Ni2Ge3O8(110) in C2/m, thickness t = 9.8 Å by HSE06 hybrid DFT → surface energy σ 1.25 J/m^2
HgGeSe(100) in Pmn2_1, thickness t = 9.7 Å by DFT (PBEsol) → surface energy σ 0.26 J/m^2
CoPt8 in I4/mmm, (110) surface, 17.5 Å film by GAM (remark: doubtful: it includes the strain energy of another functional's geometry) → surface energy σ 1.61 J/m^2
InTeS(001) in Cmcm, thickness t = 14.2 Å by mBEEF (remark: doubtful: it includes the strain energy of another functional's geometry) → surface energy σ 0.17 J/m^2
NiAuIn2(11-20) in P-3m1, thickness t = 6.2 Å by r2SCAN meta-GGA → surface energy σ 0.95 J/m^2
Mn2Fe3Pd3Ni2(110) in P4mm, thickness t = 3.8 Å by HSEsol (remark: not the ground state; doubtful: it includes the strain energy of another functional's geometry) → surface energy σ 1.79 J/m^2
HfCoAs(010) in Pnma, thickness t = 9.4 Å by HSE06 hybrid DFT (remark: doubtful: it includes the strain energy of another functional's geometry) → surface energy σ 2.31 J/m^2
In3Al2N4As(11-20) in R3m, thickness t = 5.3 Å by SCAN+rVV10 (remark: doubtful: it includes the strain energy of another functional's geometry) → surface energy σ 1.27 J/m^2
TaIrSi(001) in Pnma, thickness t = 3.6 Å by DFT (PBEsol) → surface energy σ 2.88 J/m^2
Cs4RbCuSb2(11-20) in R-3m, thickness t = 12.7 Å by r2SCAN meta-GGA → surface energy σ 0.21 J/m^2
YHf4Ru5 in P4/mmm, (110) surface, 6.9 Å film by DFT (PBEsol) → surface energy σ 2.44 J/m^2
TeO2(010) in Fdd2, thickness t = 10.6 Å by r²SCAN+rVV10 → surface energy σ 0.64 J/m^2